At the SevenNet-0 (machine-learned potential) level, BaNiBiO6 in P312 (remark: without LO-TO splitting) shows a highest phonon wavenumber at q = 0 (without LO–TO splitting) of 576 cm⁻¹. According to PBEsol, infinite-layer GdNiO$_{2}$ (remark: without LO-TO splitting) has a highest phonon wavenumber at q = 0 (without LO–TO splitting) of 612 cm⁻¹. At the PBEsol level, LaTlSe$_{2}$ in R$\bar{3}$m, no. 166 (remark: without LO-TO splitting) shows a highest phonon wavenumber at q = 0 (without LO–TO splitting) of 153 cm⁻¹. According to HSEsol, NiIr$_{2}$Cu$_{3}$ in Pmmm, no. 47 (remark: without LO-TO splitting) has a highest phonon wavenumber at q = 0 (without LO–TO splitting) of 248 cm⁻¹. At the CHGNet 0.3.0 (machine-learned potential) level, Y$_{3}$GaO$_{6}$ in R3, no. 146 (remark: without LO-TO splitting) shows a highest phonon wavenumber at q = 0 (without LO–TO splitting) of 608 cm⁻¹. At the PET-OMat-S (machine-learned potential) level, YNbO4 in P-4m2 (remark: without LO-TO splitting) shows a highest phonon wavenumber at q = 0 (without LO–TO splitting) of 627 cm⁻¹. As measured, YNbO4 (M fergusonite (monoclinic), C2/c) has a highest zone-centre phonon of 832 cm⁻¹ (Raman-active modes only, Raman spectroscopy). According to PET-OMat-S (machine-learned potential), MoIn$_{2}$SbO$_{8}$ in Cmmm, no. 65 (remark: without LO-TO splitting) has a highest phonon wavenumber at q = 0 (without LO–TO splitting) of 715 cm⁻¹. At the PET-OMat-S (machine-learned potential) level, TaAlCo$_{3}$Ni in R3m, no. 160 (remark: without LO-TO splitting) shows a highest phonon wavenumber at q = 0 (without LO–TO splitting) of 403 cm⁻¹. At the r2SCAN+D3(BJ) level, PAt$_{3}$ in R$\bar{3}$, no. 148 (remark: without LO-TO splitting) shows a highest phonon wavenumber at q = 0 (without LO–TO splitting) of 266 cm⁻¹. According to PET-MAD-S 1.6 (machine-learned potential), In2B3P2Sb3 in R3m (remark: without LO-TO splitting) has a highest phonon wavenumber at q = 0 (without LO–TO splitting) of 719 cm⁻¹. According to PET-OMat-S (machine-learned potential), B2 AgSc in Pm-3m (+0.5% biaxial strain in the (001) plane) (remark: without LO-TO splitting) has a highest phonon wavenumber at q = 0 (without LO–TO splitting) of 158 cm⁻¹. According to PET-OMat-S (machine-learned potential), Ir2CuAl in P4/mmm (remark: without LO-TO splitting) has a highest phonon wavenumber at q = 0 (without LO–TO splitting) of 308 cm⁻¹. According to PET-OMat-S (machine-learned potential), VCo2 in Immm (remark: without LO-TO splitting) has a highest phonon wavenumber at q = 0 (without LO–TO splitting) of 249 cm⁻¹. According to r2SCAN+D3(BJ), C$_{6}$H$_{4}$S$_{4}$ in P2$_{1}$/c, no. 14 (remark: without LO-TO splitting) has a highest phonon wavenumber at q = 0 (without LO–TO splitting) of 3225 cm⁻¹. According to HSE06, Pd$_{2}$Si$_{3}$ in P6$_{3}$/mmc, no. 194 (remark: without LO-TO splitting) has a highest phonon wavenumber at q = 0 (without LO–TO splitting) of 337 cm⁻¹. According to BLYP, LiLuRhSb in F$\bar{4}$3m, no. 216 (remark: without LO-TO splitting) has a highest phonon wavenumber at q = 0 (without LO–TO splitting) of 312 cm⁻¹.